We ran rev-vdW-DF2//r2SCAN+rVV10 on the reaction Li* + F* + Htfac(g) → Li vacancy + Li(tfac)(g) + HF(g) (tfac = trifluoroacetylacetonate) at a top Li atom (originally bonded to 5 F) on LiF(100) (1.18 nm² cell) (remark: r2SCAN+rVV10 missed its lab check on which materials etch) and found that its ΔE$_{overall}$ per atom removed is 3.01 eV.
When S substituting for Al at the Σ3 (112)[1-10] symmetric tilt grain boundary in CsCl-type IrAl (one solute atom per 0.88 nm²) is calculated with DFT-PBEsol (remark: not checked against measurements), the ΔE$_{seg}$ for the lowest-energy segregation site, bulk IrAl substitutional reference (negative = attractive) is -1.12 eV.
When a Ga atom (bonded to 4 O and 1 H; to 5 O without the defect; 1.90 Å from the defect) at an O vacancy holding two H (charge 0; as two H on metals; the missing O was bonded to 3 Ga; nearest metals Ga at 2.0 Å, Ga at 2.1 Å, Ga at 2.5 Å, Ga at 3.4 Å and In at 3.5 Å) in amorphous oxide of In and Ga in the atomic ratio 1:5 is calculated with DFT-r2SCAN (remark: such values missed their lab check; a learned potential made the glass), the gallium-71 quadrupolar coupling C_Q is -26.0 MHz and the quadrupole asymmetry parameter η is 0.82.
When the etch step (*Ge)(*GeH)(*Si)Si(OH) + H2O(g) + H2O(g) → (*Ge)(*Si)Si(OH)2 + *GeH2 + H2O(g) (H2O breaking the Si-Ge dimer bond, with a second H2O as the proton's relay) on Si0.5Ge0.5(100)-(2×1), with one H on each dimer atom (at the Si that starts bonded to O at 1.66, Si at 2.36, Ge at 2.40 and Ge at 2.46 Å, whose 2.46 Å bond breaks, 1.22 nm² cell) is calculated with transition-state theory on HSE06-D3(BJ)//r2SCAN+rVV10 (remark: r2SCAN+rVV10 missed its lab check on barriers; one random arrangement of the alloy; the saddle may be that of another motion), the log10(k/s⁻¹) for barrier crossing from the adsorbed state at 25 °C is -4.9, the log10(k/s⁻¹) for barrier crossing from the adsorbed state at 250 °C is 2.0 and the log10(k/s⁻¹) for barrier crossing from the adsorbed state at 600 °C is 5.6.
We ran DFT-r2SCAN on a defect pair of N replacing Se and Cl replacing Se (NSe–ClSe) in 2H-Se$_{2}$W (2H polytype, at the measured lattice, charge 0, C3v symmetry, local vibrational mode: the highest of 3, 2-fold degenerate) and found that its fraction of the mode's kinetic energy localized on the defect's N atom is 0.96.
When Au at an interstitial site (Au$_{i}$) in tetragonal perovskite BaO$_{3}$Ti is calculated with DFT-HSE06 (remark: the perfect host is probably unstable at 0 K; this charge state isn't settled), the nearest-neighbour Au–O distance, charge state +3 is 1.97 Å and the nearest-neighbour Au–O distance, charge state +1 is 1.95 Å.
We ran DFT-HSE06 on Li on Ga's site next to a vacancy of O in beta-Ga2O3 [C2/m] (on the Ga site with 4 O neighbours at a mean 1.84 Å and the O site with 3 Ga neighbours at a mean 1.91 Å, net spin 2 μB at charge +2 and 1 μB at charge +1) (remark: such values missed their lab check) and found that its energy of the effective phonon mode at charge +2, 1D configuration coordinate for the +2/+1 transition is 34 meV, its Franck–Condon relaxation energy in charge state +1 after a vertical transition from charge state +2 is 1.25 eV, its Huang-Rhys parameter for charge state +1, from the relaxed geometry of charge state +2 is 29 and its energy of the effective phonon mode at charge +1, 1D configuration coordinate for the +2/+1 transition is 38 meV.
When the gas-phase dissociation SeCl(NHtBu)⁺ → Se(NHtBu) + Cl⁺ is calculated with ωB97M-V//ωB97X-D3(BJ) (remark: not checked against measurements; the ion is at best metastable), the ΔE of dissociation at 0 K is 7.43 eV.
We ran DFT-HSE06 on V_C near the interface of SiO$_{2}$ on the 4H polytype of SiC, (11$\bar{2}$0) face (0.7 Å into the 4H-SiC from interface 1, at a site bonded to 4 Si, Fermi level at the VBM of 4H-SiC, against graphite) (remark: one site in one model; includes a wider rearrangement of the stack; not checked against measurements) and found that its formation energy for a defect charge of +1 is 1.04 eV, its formation energy for a defect charge of -1 is 5.32 eV and its formation energy for a defect charge of -2 is 8.28 eV.
We ran r2SCAN+rVV10 on a Cl atom (bonded to Ta of the surface) of reacted SiH3Cl (split into SiH2 (on N and Ta), H (on Ta) and Cl (on Ta)) on structurally distorted (100)-oriented cubic TaN with a bare surface (adsorption density 0.65 nm⁻²) (remark: the thin slab distorts; the surface is metastable, as it has a lower form; other products may be lower) and found that its Cl–Ta(surf) bond length is 2.42 Å and its height relative to the topmost heavy atom of the surface before adsorption is 1.9 Å.
When Rh replacing Ge (RhGe) in rutile GeO$_{2}$ [#136] (charge -1, atom: Ge with 6 O at 1.84 to 1.92 Å, 2.9 Å from the defect) is calculated with r2SCAN ΔSCF (remark: such values missed their lab check), the change in germanium 2p binding energy from its perfect-crystal value is -0.60 eV, the Ge 2p initial-state CLS vs. defect-free bulk is -0.56 eV and the final-state term of the Ge 2p CLS (referenced to the defect-free bulk) is -0.04 eV.
We ran ωB97M-V//r2SCAN+rVV10 on the ligand transfer F* + AlCl2(CH3) → Cl* + AlFCl(CH3), which hands Cl to a top Mg atom (originally bonded to 5 F) on (110)-oriented MgF$_{2}$ surface (lateral cell area of 1.58 nm²) (remark: not checked against measurements; the ligand ends on another atom) and found that its E$_{rxn}$, isolated reactants to isolated products is 0.08 eV.
When the etch step ClF3(g) → ClF (near the surface, with no covalent bond to it) + F (held as an anion, near the surface but with no covalent bond to it) + F (on the site's own Si), with the surface's Si-Si parted (the first reaction of ClF3 near the Si-Si dimer bond of (*Si)2(*SiCl)SiCl) on Si(100)-(2×1), with one Cl on each dimer atom (1.18 nm² cell) is calculated with r2SCAN+rVV10 (remark: its k-points omit Γ, so the gap may be too wide), the E$_{HOMO}$ − E$_{vac}$ of the slab before reaction is -6.21 eV and the energy of the lowest unoccupied state of the initial slab, referenced to vacuum is -4.71 eV.
When the surface reaction MoO(C$_{6}$H$_{6}$)_ads → Mo(C$_{6}$H$_{6}$)_ads + O_ads on Mo(110) with 10.7 × 10¹⁴ cm⁻² of preadsorbed O (simulation cell of 1.12 nm² in the surface plane) is calculated with harmonic transition-state theory on RPBE//rev-vdW-DF2 (remark: the layer rearranges into a higher form than its reference, and a lower one may exist; the layer has a lower arrangement that the search missed; the barrier may be far too high, as the path may not begin at the reactant's lowest pose; may be too fast, as any rise to the separated fragments isn't counted), the log10(k$_{f}$/s⁻¹) at 200 °C is -6.6 and the log10(k$_{f}$/s⁻¹) at 400 °C is -0.7.
We ran RPBE on rescaled r2SCAN geometries on a free-standing 1.3 nm thick (110) film of Al3Sc [Pm-3m] (9 atomic layers, both faces Al-terminated, with 4.2 Cl atoms/nm² adsorbed in an ordered layer on the top face) and found that its density of states at the Fermi energy per conductor atom is 0.435 states/(eV atom).
We ran DFT (LDA) on Sn-doped rocksalt ZnO with Sn on 2.08% of cation sites and charge-compensating cation vacancies on 2.08% (zero external stress, random alloy modelled by one Zn$_{46}$SnO$_{48}$ SQS) (remark: the same calculation in r2SCAN+rVV10 missed its lab check) and found that its relative energy with respect to the wurtzite phase is 170.9 meV per formula unit.
We ran HSE06 on r2SCAN geometries on an In atom (bonded to 5 O; 2.85 Å from the defect) at interstitial H (charge -1; as a hydroxyl; nearest metals Zn at 2.5 Å, In at 2.8 Å, In at 3.0 Å, In at 3.1 Å and Zn at 3.2 Å) in amorphous In-Ga-Zn-O (In:Ga:Zn = 2:1:2) (remark: such values missed their lab check, which had only other elements; a learned potential made the glass; metals trap two of the electrons, and in HSE06 such forms are almost never as stable as charge +1) and found that its ¹¹⁵In C_Q is -270 MHz.
We ran DFT-HSE06 on a defect pair of a C vacancy and Mg replacing Si (VC–MgSi) in 4H-CSi [#186] (minimum-energy configuration at every charge state) (remark: not checked against measurements) and found that its lowest principal value of the force dipole tensor at defect charge q = -1, Fermi level at the top of the valence band (positive when it dilates the crystal) is -1.5 eV, its median eigenvalue of P$_{ij}$ for q = -1 and E$_{F}$ = E$_{v}$ (positive = lattice expansion) is 3.0 eV and its elastic dipole tensor, max. principal value (q = -1, E$_{F}$ at VBM, > 0 for expansion) is 17.2 eV.
When an ordered monolayer of the phosphonic acid C2H7O3P (R-PO(OH)2 → RPO3H* + ½ H2, R = ethyl) on bare NiAl(110) is calculated with r2SCAN+rVV10 on rev-vdW-DF2 geometries (remark: this kind of calculation missed its lab check), the surface coverage giving the lowest energy per molecule, out of 3.46 and 4.33 is 4.33 molecules/nm².
We ran r2SCAN with HSE06 band edges on B replacing Mg (BMg) in ordered Mg$_{0.5}$Zn$_{0.5}$O [#26] (ordered alloy, under the most favorable growth conditions for the defect, Δμ_B = -2.01 eV and Δμ_Mg = -2.66 eV relative to the elemental phases) (remark: the host itself is unstable; the chemical potentials are unsure; not checked against measurements) and found that its charge-state +1 formation energy (E$_{F}$ at the VB maximum) is -1.89 eV and its defect formation enthalpy with the Fermi energy at midgap is 0.04 eV.
When an H-occupied O vacancy in amorphous Ga-Zn oxide with Ga:Zn = 2:1 (total charge 0, r(H–Zn) = 1.76 Å, r(H–Ga) = 1.80 Å, r(H···O) = 2.64 Å to the nearest O) is calculated with DFT-r2SCAN (remark: a learned potential made the glass), the net Bader charge of H is -0.46 e.
We ran PBE0-D3(BJ)//ωB97X-D3(BJ) on the gas-phase protolysis Hf(OH)3I + H2O → Hf(OH)4 + HI (remark: the same calculation in ωB97M-V missed its lab check on transition metals' reaction enthalpies) and found that its ΔH$_{rxn}$ at 298 K is 34.0 kJ mol⁻¹.
We ran DFT-r2SCAN on a Hf atom (bonded to 6 O at 2.01 to 2.23 Å and 1 Pt at 3.43 Å; 2.2 Å from the defect's centre; 2.6 Å into the monoclinic HfO2(010) from the electrode's outer plane) at an O vacancy (4.1 Å into the monoclinic HfO2(010) from the electrode's outer plane) in a stack of Pt(111)-electrode/monoclinic HfO$_{2}$(010)/Pt(111)-electrode structure (remark: one small model of the interface; atoms move off their sites; the defect has rebonded away from its first site) and found that its Bader charge on Hf in the ground state is 2.62 e and its on-site electron population difference, core-hole state minus ground state, in bands within ~1 eV of E$_{F}$ is 0.21.
We ran LAK on r2SCAN geometries on an O atom (bonded to 1 In and 2 Ga; 3.21 Å from the defect) at an O vacancy (charge 0; the missing O was bonded to 2 In and 2 Ga; nearest metals Ga at 1.7 Å, In at 2.3 Å, Ga at 2.4 Å, In at 2.5 Å and Ga at 3.5 Å) in amorphous oxide of In and Ga in the atomic ratio 3:1 (remark: such values missed their lab check; a learned potential made the glass; the structure isn't a minimum in HSE06; it may ionize in a larger cell) and found that its nuclear quadrupole coupling constant C_Q of ¹⁷O is 3.41 MHz.
We ran r2SCAN+rVV10 on initially bare tetragonal SrTiO3(001), TiO2-ended, after adsorbing 0.8 HBr per nm² (1.21 nm² cell) (remark: from a provisional projection) and found that its mean ICOHP for Br-Ti pairs where the added Br binds to 1 Ti is -3.99 eV and its mean ICOBI per Br–Ti bond, added Br with 1 Ti neighbors is 0.90.
When an In atom (bonded to 5 O; 2.62 Å from the defect) at interstitial H (charge -1; as a hydroxyl; nearest metals In at 2.6 Å, Ga at 2.7 Å, In at 2.8 Å, Ga at 2.8 Å and In at 2.8 Å) in amorphous In-Ga-Zn oxide (In:Ga:Zn = 2:2:1) is calculated with HSE06 on r2SCAN geometries (remark: such values missed their lab check, which had only other elements; a learned potential made the glass; metals trap two of the electrons, and in HSE06 such forms are almost never as stable as charge +1; includes a lasting rearrangement of the glass), the ¹¹⁵In C_Q is -316 MHz.
We ran HSE06 on r2SCAN geometries on a Zn atom (bonded to 4 O; 3.83 Å from the defect) at interstitial H (charge +1; as a hydroxyl; nearest metals Zn at 2.4 Å, Ga at 2.6 Å, Zn at 2.6 Å, Zn at 2.7 Å and In at 2.8 Å) in amorphous In-Ga-Zn-O (In:Ga:Zn = 5:1:6) (remark: such values missed their lab check; a learned potential made the glass) and found that its ⁶⁷Zn quadrupole coupling constant (C_Q) is 10.2 MHz.
We ran ωB97M-V//ωB97X-D3(BJ) on the gas-phase dissociative electron attachment e⁻ + YCl2(OtBu) → YCl2⁻ + OtBu (remark: not checked against measurements) and found that its E$_{th}$ (thermochemical, 0 K) is 3.60 eV.
When P at an interstitial site (P$_{i}$) in Si$_{2}$V [#180] (at 1 bar P2, assuming no compound formation) is calculated with PBEsol on rescaled r2SCAN geometries (remark: not checked against measurements), the common logarithm of the equilibrium P-to-host atom ratio in solid solution at 100 °C is -43.0, the common logarithm of the equilibrium P-to-host atom ratio in solid solution at 400 °C is -26.3 and the common logarithm of the equilibrium P-to-host atom ratio in solid solution at 800 °C is -18.5.
We ran r2SCAN ΔSCF on r2SCAN+rVV10 geometries on an F atom (bonded to Mo, and to Ti of the surface; F-Mo 2.06 Å, F-surface Ti 2.07 Å) of intact adsorbed MoF6 on hydroxylated anatase TiO$_{2}$(001) at a terminal OH coverage of 4.7 nm⁻² (adsorption density 0.78 nm⁻²) (remark: not checked against measurements; the real surface's full reconstruction is left out; at best metastable, as a reacted form is lower) and found that its F 1s core-level shift (CLS) from the line of F bound to Mo in gas-phase MoF$_{6}$ is -2.56 eV, its initial-state contribution to the F 1s core-level shift relative to F bonded to Mo in gas-phase MoF$_{6}$ is -1.25 eV and its final-state effect on the F 1s core-electron binding energy shift from F bonded to Mo in gaseous MoF$_{6}$ is -1.31 eV.
When the reaction Bi (adatom) + As (top layer) → Bi (top layer) + As (adatom) (incorporation of an adatom) on clean Si(001)-(2×1) with its surface layer replaced by As (2.36 nm² slab cell) is calculated with r2SCAN+rVV10, the mean Bi–host bond length (Bi as an adatom) is 2.72 Å and the mean length of the bonds between bismuth in the uppermost layer and neighbouring host atoms is 2.71 Å.
We ran RPBE//rev-vdW-DF2 on the reaction CoCl2* + SiH3* → CoCl* + SiH3Cl* on Co/Si-terminated CoSi2(110) (remark: this method puts whole depositions too far uphill) and found that its reaction energy relative to isolated adsorbed species, without coadsorbate interactions is 0.00 eV.